Simulation summary

Q: What does HSEsol give for a neutral magnesium monovacancy (V_Mg) (next to 4 Ga and 8 Mg) in Mg2Ga in No. 155 (24-atom cell)?
A: The density of states within about 0.4 eV of the Fermi level is 0.329 states/eV per atom.

Q: What does PBEsol give for the (10-10) surface of CoCuSn2 in P-3m1 (3.4 Å film)?
A: The work function is 4.46 eV.

Task: estimate the r²SCAN result for W2S2TeSe in No. 44 (remark: doubtful: it includes the strain energy of another functional's geometry).
Answer: energy of mixing from WSSe and WSTe in the P-6m2 structure -3.305 meV/atom

Task: estimate the r²SCAN result for the (110) surface of Ba4GaO in Pmn21 (12.4 Å film).
Answer: work function 2.38 eV

Q: What does rev-vdW-DF2 give for Ca3IrAl3Si2 in No. 189?
A: The theoretical band gap is 0.00 eV.

Task: estimate the vdW-DF result for a selenium substitutional on copper (Se_Cu) (site 1 of 3) in Cu3Mo2O9 in No. 2 (1 in 6).
Answer: theoretical widest gap near the Fermi level 1.809 eV and theoretical gap between filled and empty levels 0.000 eV

Task: estimate the HSE06 result for Cd3ZnSe3Te in Cm.
Answer: theoretical smallest direct gap 1.317 eV

Q: What does PBEsol give for a lead substitutional on silver (Pb_Ag) in HfZrAg in No. 129 (1 in 8)?
A: The density of states within about 0.4 eV of the Fermi level is 0.857 states/eV per atom.

Q: What does HSE06 give for Mn substituting for Si in K2NiF4-type Ca2SiO4 in I4/mmm (1 in 5)?
A: The theoretical widest gap near the Fermi level is 3.845 eV, the theoretical gap between filled and empty levels is 3.845 eV, the net spin moment of the cell is 3 μB and the largest spin moment on one atom is 2.612 μB.

Task: estimate the LDA result for LaYSn2 in No. 6.
Answer: density of states within about 0.4 eV of the Fermi level 0.716 states/eV per atom

Task: estimate the SOGGA result for the (110) surface of Pd2AuCu3 in P4/mmm (4.3 Å film).
Answer: density of states within about 0.2 eV of the Fermi level 0.484 states/eV per atom

Q: What does r2SCAN+rVV10 give for a niobium substitutional on vanadium (Nb_V) (4-fold site) in Sc2VO5 in No. 82 (1 in 5) (remark: doubtful: it includes the strain energy of another functional's geometry)?
A: The substitution energy is -0.57 eV.

Task: estimate the HSE06 result for a neutral molybdenum monovacancy (V_Mo) in Ta4MoCr in No. 123 (24-atom cell).
Answer: density of states within about 0.4 eV of the Fermi level 0.723 states/eV per atom

Q: What does PBEsol give for a neutral magnesium monovacancy (V_Mg) in MgLa2YN in No. 123 (30-atom cell)?
A: The density of states within about 0.4 eV of the Fermi level is 0.911 states/eV per atom.

Task: estimate the AM05 result for Ba2Sr2O3 in No. 35.
Answer: volume 28.2 Å³ per atom

Task: estimate the PBEsol result for a thin film exposing the (001) face of VSiO3 (about 10 Å thick (on the ordered crystal's own axes), with S for the outermost O).
Answer: largest spin moment on one atom 2.291 μB

Q: What does HSE06 give for Sc4Ag2HgAl in No. 12?
A: The theoretical band gap is 0.00 eV.

Task: estimate the HSE06 result for Nb3N in No. 62.
Answer: theoretical band gap 0.00 eV

Q: What does EAM (force field) give for Ti5Mo3 in No. 123 (remark: without LO-TO splitting)?
A: The top optical phonon is 271 cm⁻¹.

Q: What does PBEsol give for the (010) surface of LiCNS in Pnma (5.4 Å film) (remark: doubtful: the cells may differ in a second way, such as a distortion that only some of them made, so their differences needn't come from the stated change)?
A: The electron affinity is 2.79 eV.

Task: estimate the HSE06 result for a thin film exposing the (100) face of BaCuSF (about 8 Å thick).
Answer: electron affinity 1.39 eV

Q: What does HSE06 give for the (10-10) facet of Mn2Ga2Ge in No. 164 (3.5 Å film)?
A: The theoretical band gap is 0.00 eV.

Q: What does LDA (VWN) give for a sheet of MnS2 in P-3m1 (2 layers)?
A: The net moment is 0.96 μB per atom.

Task: estimate the r²SCAN result for a neutral germanium monovacancy (V_Ge) (site 1 of 2) in SrGe2 in No. 166 (24-atom cell, Ge-rich) (remark: doubtful).
Answer: defect formation energy 2.13 eV

Task: estimate the r²SCAN result for the (100) facet of Pt7ZnSi2 in No. 139 (7.9 Å film).
Answer: mean distance to the nearest neighbour 2.471 Å, distance between the film's outermost nuclei 5.977 Å and shortest distance between two atoms 2.349 Å

Task: estimate the BLYP result for the (100) surface of Ag2Cu5 in I4/mmm (4.1 Å film).
Answer: work function 3.71 eV

Task: estimate the WC result for the (110) facet of Pt3Au in No. 47 (6.9 Å film) (remark: doubtful: it includes the strain energy of another functional's geometry).
Answer: surface energy 1.64 J/m²

Task: estimate the PBEsol result for Ir2Rh3Ni2 in No. 2.
Answer: density of states within about 0.4 eV of the Fermi level 1.380 states/eV per atom

Q: What does PBEsol give for a neutral aluminum monovacancy (V_Al) (site 3 of 4) in InAl2PAs2 in No. 156 (48-atom cell)?
A: The mean outward shift of the defect site's first shell of neighbours is -0.040 Å and the largest shift of a host atom is 0.137 Å.

Task: estimate the mTASK result for SrBe2P2 in I4/mmm (remark: doubtful).
Answer: hole mass (harmonic mean over directions) 0.315 m_e

Task: estimate the r²SCAN result for CrRh3 in No. 187.
Answer: lattice constant a 2.668 Å, lattice constant c 8.540 Å, density 11.38 g/cm³, mean distance to the nearest neighbour 2.557 Å and shortest distance between two atoms 2.520 Å

Q: What does SevenNet-l3i5 (machine-learned potential) give for the (110) surface of YTaN2O in Pmc21 (12.5 Å film)?
A: The surface energy is 1.23 J/m².